Computed values

Formula & Symmetry & System & Functional & Result \\
\hline
La$_{3}$ZnGa$_{2}$ & P4/mmm & - & r2SCAN & unscreened plasma energy of free electrons 3.34 eV; lowest plasmon 12.31 eV; plasmonic quality −ε1/ε2 at 633 nm 0.07; sunlight absorbed by an opaque piece 38 %; daylight through a 10 nm film 18 %; width of hyperbolic range 0.00 eV \\
CsRbVSe3 & C2/m & - & r²SCAN+rVV10 & field gradient Vzz (Cs) 2.69 ×10²¹ V/m²; field gradient's asymmetry (Cs) 0.55; quadrupole coupling size (Cs) 0.223 MHz; highest NQR line (Cs) 0.046 MHz; field gradient Vzz (Rb) -2.10 ×10²¹ V/m²; field gradient's asymmetry (Rb) 0.82 \\
MgAg$_{6}$Zn & P$\bar{6}$m2 & - & r2SCAN & nearest neighbours (Ag–Ag) 2.85 Å; nearest neighbours (Ag–Zn) 2.86 Å; nearest neighbours (Mg–Ag) 2.88 Å \\
ScMgZn$_{4}$ & P6/mmm & - & r2SCAN & colour CIELAB (L*) 76; colour CIELAB (a*) 5; colour CIELAB (b*) -3; colour CIELAB (C*) 6 \\
CaSi(PO4)2 & C2/m & - & r2SCAN & distance to the next valence band 0.31 eV \\
SrIr$_{2}$SnSb & P4/nmm & - & r2SCAN & reflectance (450 nm) 41 %; reflectance (550 nm) 48 %; reflectance (633 nm) 51 %; reflectance (650 nm) 53 % \\
ScFe$_{4}$B$_{4}$ & P4$_{2}$/n & - & r2SCAN & resistivity times mean free path along worst axis 46.2 ×10⁻¹⁶ Ω m² \\
Au$_{2}$SbSe & R$\bar{3}$m & - & r2SCAN & unscreened plasma energy of free electrons 6.96 eV; least unscreened plasma energy over polarisations 6.54 eV; lowest plasmon 7.76 eV; plasmonic quality −ε1/ε2 at 633 nm 0.61; sunlight absorbed by an opaque piece 26 %; daylight through a 10 nm film 19 % \\
MgRhIr$_{2}$ & Imm2 & - & r2SCAN & interband ε2 (0.5 eV) 65; interband ε2 (0.75 eV) 70; interband ε2 (1 eV) 51; interband ε2 (1.25 eV) 44; interband ε2 (1.5 eV) 43; interband ε2 (2 eV) 33 \\
Cu2AuSi & Pmmm & - & r2SCAN & unscreened plasma energy of free electrons 7.45 eV; least unscreened plasma energy over polarisations 7.08 eV; lowest plasmon 16.24 eV; plasmonic quality −ε1/ε2 at 633 nm 0.93; sunlight absorbed by an opaque piece 25 %; daylight through a 10 nm film 26 % \\
Ge4As2Te7 & R-3m & - & GW (G₀W₀@HSE06) & calculated least direct gap 0.45 eV; quasiparticle weight at valence top 0.78; quasiparticle weight at conduction bottom 0.77 \\
Sr$_{3}$TeS$_{2}$ & P$\bar{3}$m1 & - & r²SCAN+rVV10 & hole mass (in the ab plane) 0.75 m_e; hole mass (along c) 4.6 m_e \\
Sc$_{2}$TiTaN$_{4}$ & P2/m & - & r2SCAN & plasma frequency 5.97 eV; rms Fermi velocity 6.48 ×10⁵ m/s; resistivity times mean free path 9.50 ×10⁻¹⁶ Ω m²; lowest plasma frequency 5.21 eV; highest plasma frequency 6.32 eV; resistivity times mean free path along best axis 8.63 ×10⁻¹⁶ Ω m² \\
Rb$_{2}$Ag$_{2}$NpS$_{4}$ & C2/m & - & r²SCAN+rVV10 & nearest neighbours (Ag–S) 2.51 Å; nearest neighbours (Np–S) 2.71 Å; nearest neighbours (Rb–S) 3.34 Å \\
SrCaSn$_{6}$ & P4/mmm & - & r2SCAN & states at the Fermi level per eV per atom of its element (Sr 4d) 0.19; states at the Fermi level per eV per atom of its element (Ca 3d) 0.17; states at the Fermi level per eV per atom of its element (Sn 5s) 0.025; states at the Fermi level per eV per atom of its element (Sn 5p) 0.23 \\
Sr$_{2}$Ru$_{7}$B$_{8}$ & P4$_{2}$/m & - & r2SCAN & plasma frequency 2.01 eV; rms Fermi velocity 2.60 ×10⁵ m/s; resistivity times mean free path 34.6 ×10⁻¹⁶ Ω m²; lowest plasma frequency 1.80 eV; highest plasma frequency 2.39 eV; resistivity times mean free path along best axis 26.1 ×10⁻¹⁶ Ω m² \\
NaPuW$_{2}$O$_{8}$ & I$\bar{4}$ & - & r2SCAN & volume 13.3 Å³/atom \\
NH$_{3}$SO$_{3}$ & Pbca & - & r²SCAN+rVV10 & volume 9.1 Å³/atom \\
Sc2CSb & R-3m & 121Sb Mössbauer spectrum & r2SCAN & isomer shift against InSb (Sb) -0.61 mm/s; quadrupole coupling (Sb) 15.04 mm/s; field gradient Vzz (Sb) -34.3 ×10²¹ V/m²; field gradient's asymmetry (Sb) 0.00 \\
Sr2YIn3 & Cmmm & - & r2SCAN & reflectance (450 nm) 61 %; reflectance (550 nm) 63 %; reflectance (633 nm) 61 %; reflectance (650 nm) 60 % \\
FePd$_{6}$Cu$_{2}$ & Fmmm & - & r2SCAN & elastic constant (C11) 234 GPa; elastic constant (C12) 163 GPa; elastic constant (C13) 133 GPa; elastic constant (C22) 214 GPa; elastic constant (C23) 162 GPa; elastic constant (C33) 238 GPa \\
LaPt$_{2}$In$_{3}$ & P6/mmm & - & r2SCAN & permittivity at 633 nm (ε1) -5.0; permittivity at 633 nm (ε2) 15 \\
Sr$_{3}$C$_{3}$Te & P$\bar{6}$m2 & - & r2SCAN & volume 24.3 Å³/atom \\
La$_{4}$SiSbSe$_{2}$ & P2/m & Mössbauer signal from 121Sb nuclei & r²SCAN+rVV10 & isomer shift against InSb (Sb) 1.12 mm/s; quadrupole coupling (Sb) -0.93 mm/s; field gradient Vzz (Sb) 2.12 ×10²¹ V/m²; field gradient's asymmetry (Sb) 0.74 \\
KAg(SO$_{4}$)$_{2}$ & P$\bar{1}$ & - & HSE06 & calculated least direct gap 2.17 eV; calculated band gap with spin-orbit coupling 2.08 eV \\
Sc$_{3}$CuAu$_{2}$ & P4/mmm & - & r2SCAN & reflectance (450 nm) 28 %; reflectance (550 nm) 32 %; reflectance (633 nm) 49 %; reflectance (650 nm) 52 % \\
BaRh$_{2}$Ga$_{2}$ & I4/mmm & - & r2SCAN & nearest neighbours (Rh–Ga) 2.47 Å; nearest neighbours (Ba–Rh) 3.45 Å \\
Sr$_{4}$Mg$_{3}$Ir$_{2}$ & C2/m & - & r2SCAN & calculated band gap with spin-orbit coupling 0.00 eV \\
CsK2MoS4 & Fmm2 & - & r²SCAN+rVV10 & calculated least direct gap 0.19 eV \\
KNpCl5 & C2/c & - & r²SCAN+rVV10 & formation energy -2.22 eV/atom \\
Zn$_{6}$O(BO$_{3}$)$_{3}$(OH) & R3c & - & HSE06 & calculated band gap 4.76 eV \\
PdPtCu$_{2}$ & R3m & - & r2SCAN & absorption of a small sphere in water (400 to 700 nm) 18 μm²/μm³; absorption of a small sphere in water (700 to 1350 nm) 4.0 μm²/μm³ \\